Calculations on MgCdZnHgS4 (Pmm2) with DFT (r2SCAN) yield a bulk modulus B_0 of 64 GPa.